Task: estimate the HISS result for H-decorated O vacancy near the interface of amorphous ZrO2 on amorphous Al2O3 (5.4 Å into the a-ZrO2 from interface 1) (remark: one site in one model; shallow levels aren't counted; the passivant doesn't stay bonded at the defect; includes a wider rearrangement of the stack; its depth differs with its charge).
Answer: stable defect charge at EF − EV = 0, with EV that of a-ZrO2 3 e and stable defect charge for the Fermi level at the bottom of the conduction band of amorphous ZrO2 -1 e